Calculated properties

compound; space group; functional; result
AlSiS4; I-4; LDA; "absorption length at 30.4 nm (TDDFT) 362.4 nm; absorption length at 58.4 nm (TDDFT) 20.6 nm; 30.4 nm reflectivity calculated with time-dependent DFT 0.23 %; 58.4 nm reflectivity calculated with time-dependent DFT 10.0 %; optical penetration depth at 30.4 nm divided by that at 58.4 nm 17.6"
ferroelectric LiNbO3; -; r2SCAN; "absorption length at 30.4 nm (TDDFT) 12.1 nm; absorption length at 58.4 nm (TDDFT) 8.4 nm; 30.4 nm reflectivity calculated with time-dependent DFT 1.2 %; 58.4 nm reflectivity calculated with time-dependent DFT 7.8 %"
MnP-type IrSi; Pnma; LDA; "absorption length at 30.4 nm (TDDFT) 18.3 nm; absorption length at 58.4 nm (TDDFT) 7.8 nm; 30.4 nm reflectivity calculated with time-dependent DFT 1.22 %; 58.4 nm reflectivity calculated with time-dependent DFT 26.1 %"
PtBe4Al; F-43m; r2SCAN; "absorption length at 30.4 nm (TDDFT) 28.4 nm; absorption length at 58.4 nm (TDDFT) 14.9 nm; 30.4 nm reflectivity calculated with time-dependent DFT 0.46 %; 58.4 nm reflectivity calculated with time-dependent DFT 20.6 %"
Li2Mg4S5; P-3m1; LDA; "absorption length at 30.4 nm (TDDFT) 793.1 nm; absorption length at 58.4 nm (TDDFT) 29.1 nm; 30.4 nm reflectivity calculated with time-dependent DFT 0.11 %; 58.4 nm reflectivity calculated with time-dependent DFT 5.9 %; optical penetration depth at 30.4 nm divided by that at 58.4 nm 27.3"
η-Hf3N2; R-3m; LDA; "absorption length at 30.4 nm (TDDFT) 5.6 nm; absorption length at 58.4 nm (TDDFT) 10.1 nm; 30.4 nm reflectivity calculated with time-dependent DFT 4.6 %; 58.4 nm reflectivity calculated with time-dependent DFT 14.8 %"
HfMnB4; P6/mmm; LDA; "absorption length at 30.4 nm (TDDFT) 13.4 nm; absorption length at 58.4 nm (TDDFT) 7.9 nm; 30.4 nm reflectivity calculated with time-dependent DFT 1.49 %; 58.4 nm reflectivity calculated with time-dependent DFT 29.4 %"
double perovskite Cs2NaBiCl6; -; LDA; "absorption length at 30.4 nm (TDDFT) 101.6 nm; absorption length at 58.4 nm (TDDFT) 16.2 nm; 30.4 nm reflectivity calculated with time-dependent DFT 0.24 %; 58.4 nm reflectivity calculated with time-dependent DFT 5.5 %; optical penetration depth at 30.4 nm divided by that at 58.4 nm 6.3"
LiAlCl4; P2/c; LDA; "absorption length at 30.4 nm (TDDFT) 316.9 nm; absorption length at 58.4 nm (TDDFT) 11.2 nm; 30.4 nm reflectivity calculated with time-dependent DFT 0.38 %; 58.4 nm reflectivity calculated with time-dependent DFT 10.9 %; optical penetration depth at 30.4 nm divided by that at 58.4 nm 28.3"
MgCl2; P-31m; LDA; "absorption length at 30.4 nm (TDDFT) 347.2 nm; absorption length at 58.4 nm (TDDFT) 12.0 nm; 30.4 nm reflectivity calculated with time-dependent DFT 0.27 %; 58.4 nm reflectivity calculated with time-dependent DFT 9.8 %; optical penetration depth at 30.4 nm divided by that at 58.4 nm 28.8"
Nb2CN; R-3m; LDA; "absorption length at 30.4 nm (TDDFT) 5.0 nm; absorption length at 58.4 nm (TDDFT) 5.6 nm; 30.4 nm reflectivity calculated with time-dependent DFT 5.94 %; 58.4 nm reflectivity calculated with time-dependent DFT 31.2 %"
LiI2; P42/mnm; LDA; "absorption length at 30.4 nm (TDDFT) 539.0 nm; absorption length at 58.4 nm (TDDFT) 26.1 nm; 30.4 nm reflectivity calculated with time-dependent DFT 0.03 %; 58.4 nm reflectivity calculated with time-dependent DFT 3.4 %; optical penetration depth at 30.4 nm divided by that at 58.4 nm 20.6"
NaCl3; Pnma; r2SCAN; "absorption length at 30.4 nm (TDDFT) 116.1 nm; absorption length at 58.4 nm (TDDFT) 11.3 nm; 30.4 nm reflectivity calculated with time-dependent DFT 0.23 %; 58.4 nm reflectivity calculated with time-dependent DFT 7.9 %; optical penetration depth at 30.4 nm divided by that at 58.4 nm 10.3"
Al2WN4; Fd-3m; r2SCAN; "absorption length at 30.4 nm (TDDFT) 29.8 nm; absorption length at 58.4 nm (TDDFT) 5.8 nm; 30.4 nm reflectivity calculated with time-dependent DFT 0.70 %; 58.4 nm reflectivity calculated with time-dependent DFT 33.1 %"
TiTa4C5; I4/m; LDA; "absorption length at 30.4 nm (TDDFT) 5.9 nm; absorption length at 58.4 nm (TDDFT) 6.1 nm; 30.4 nm reflectivity calculated with time-dependent DFT 3.95 %; 58.4 nm reflectivity calculated with time-dependent DFT 35.3 %"
RuRhSi2; P21; LDA; "absorption length at 30.4 nm (TDDFT) 19.9 nm; absorption length at 58.4 nm (TDDFT) 7.9 nm; 30.4 nm reflectivity calculated with time-dependent DFT 1.05 %; 58.4 nm reflectivity calculated with time-dependent DFT 26.3 %"
AcAlS3; P63/mmc; r2SCAN; "absorption length at 30.4 nm (TDDFT) 130.1 nm; absorption length at 58.4 nm (TDDFT) 8.4 nm; 30.4 nm reflectivity calculated with time-dependent DFT 0.45 %; 58.4 nm reflectivity calculated with time-dependent DFT 12.6 %; optical penetration depth at 30.4 nm divided by that at 58.4 nm 15.5"
ZrCrB4; Cmmm; LDA; "absorption length at 30.4 nm (TDDFT) 12.2 nm; absorption length at 58.4 nm (TDDFT) 8.1 nm; 30.4 nm reflectivity calculated with time-dependent DFT 2.95 %; 58.4 nm reflectivity calculated with time-dependent DFT 31.3 %"
Li2Se; P4/nmm; LDA; "absorption length at 30.4 nm (TDDFT) 447.6 nm; absorption length at 58.4 nm (TDDFT) 37.8 nm; 30.4 nm reflectivity calculated with time-dependent DFT 0.07 %; 58.4 nm reflectivity calculated with time-dependent DFT 2.8 %; optical penetration depth at 30.4 nm divided by that at 58.4 nm 11.8"
HfOs3B; Pm-3m; r2SCAN; "absorption length at 30.4 nm (TDDFT) 10.7 nm; absorption length at 58.4 nm (TDDFT) 4.9 nm; 30.4 nm reflectivity calculated with time-dependent DFT 2.33 %; 58.4 nm reflectivity calculated with time-dependent DFT 39.7 %"
Re2TcB4C; P-6m2; LDA; "absorption length at 30.4 nm (TDDFT) 29.9 nm; absorption length at 58.4 nm (TDDFT) 5.1 nm; 30.4 nm reflectivity calculated with time-dependent DFT 0.74 %; 58.4 nm reflectivity calculated with time-dependent DFT 43.2 %"
Os2PtBe; F-43m; r2SCAN; "absorption length at 30.4 nm (TDDFT) 16.8 nm; absorption length at 58.4 nm (TDDFT) 5.4 nm; 30.4 nm reflectivity calculated with time-dependent DFT 1.73 %; 58.4 nm reflectivity calculated with time-dependent DFT 21.1 %"
LiPS4; C2/m; LDA; "absorption length at 30.4 nm (TDDFT) 359.0 nm; absorption length at 58.4 nm (TDDFT) 20.0 nm; 30.4 nm reflectivity calculated with time-dependent DFT 0.18 %; 58.4 nm reflectivity calculated with time-dependent DFT 7.3 %; optical penetration depth at 30.4 nm divided by that at 58.4 nm 18.0"